First-principles data

At the a learned potential (on structures that it relaxed and DFT didn't) level, Ba2TaVO6 in I4/mmm (ion: H, by: interstitial, directions: 3) shows a 3D migration barrier of interstitial H (machine-learning potential) of 0.68 eV.
According to a learned potential (on structures that it relaxed and DFT didn't), Ba3In2O6 in R-3c (ion: H, by: interstitial, directions: 3) has a 3D migration barrier of interstitial H (machine-learning potential) of 0.56 eV.
At the a learned potential (on structures that it relaxed and DFT didn't) level, Fe2Ga(AsO4)3 in C2 (ion: H, by: interstitial, directions: 3) shows a 3D migration barrier of interstitial H (machine-learning potential) of 0.40 eV.
At the a learned potential (on structures that it relaxed and DFT didn't) level, SrGa2O4 in I-4 (ion: H, by: interstitial, directions: 3) shows a 3D migration barrier of interstitial H (machine-learning potential) of 0.89 eV.
At the a learned potential (on structures that it relaxed and DFT didn't) level, K2InIO6 in Fm-3m (ion: H, by: interstitial, directions: 3) shows a 3D migration barrier of interstitial H (machine-learning potential) of 0.63 eV.
According to a learned potential (on structures that it relaxed and DFT didn't), LiGaO2 in I41/amd (ion: H, by: interstitial, directions: 3) has a 3D migration barrier of interstitial H (machine-learning potential) of 0.70 eV.
According to a learned potential (on structures that it relaxed and DFT didn't), CaGeO3 perovskite in Pnma (ion: H, by: interstitial, directions: 3) has a 3D migration barrier of interstitial H (machine-learning potential) of 0.55 eV.
According to a learned potential (on structures that it relaxed and DFT didn't), Mg3FeO4 in Pm-3m (ion: H, by: interstitial, directions: 3) has a 3D migration barrier of interstitial H (machine-learning potential) of 0.43 eV.
According to a learned potential (on structures that it relaxed and DFT didn't), δ-Ga2O3 (ion: H, by: interstitial, directions: 3) has a 3D migration barrier of interstitial H (machine-learning potential) of 0.56 eV.
According to a learned potential (on structures that it relaxed and DFT didn't), Ba2ScMoO6 in I4/mmm (ion: H, by: interstitial, directions: 3) has a 3D migration barrier of interstitial H (machine-learning potential) of 0.61 eV.